Simulation summary

gold copper sulfide (AuCuS) in Cmcm, orthorhombic by GGA-PBEsol → Θ_D (elastic) 197.3 K
tantalum gallium carbide (Ta₂GaC) in R3m, rhombohedral by GGA-PBEsol → Θ_D (elastic) 428.2 K
intermetallic MoCu₂ in I4/mmm, tetragonal by vdW-DF-C09 → Θ_D (elastic) 396.7 K
sodium beryllium arsenide (NaBeAs) in P4/nmm, tetragonal by HSE → Θ_D (elastic) 399.7 K
intermetallic HfPtNi₂ in P4/mmm, tetragonal by HSE → Θ_D (elastic) 361.0 K
NaZn2GaO4 in I-42m by WC → Θ_D (elastic) 348.5 K
Sn₃SbO₄F₃ in R3, rhombohedral by GGA-PBEsol → Θ_D (elastic) 147.1 K
scandium aluminum indium oxide (Sc₄AlIn₃O₁₂) in P-1, triclinic by SevenNet-0+D3(BJ) (machine-learned potential) → Θ_D (elastic) 524.5 K
Al₆As₅Sb in Pmm2, orthorhombic by PET-OMat-S+D3(BJ) (machine-learned potential) → Θ_D (elastic) 359.7 K
Ti2PtAg in P4/mmm by GGA-PBEsol → Θ_D (elastic) 317.6 K
In₂AlGaAs₂Sb₂ in Pm, monoclinic by GGA-PBEsol → Θ_D (elastic) 248.9 K
Mg4NiRh in Cmmm by HSE → Θ_D (elastic) 417.3 K